First-principles data

compound	symmetry	functional	remark	calculated band gap of the surface at the semilocal level [eV]
Cd2SeS	P3m1	a search for surface states (r2SCAN+rVV10)	may differ on a face or cut of like energy	1.06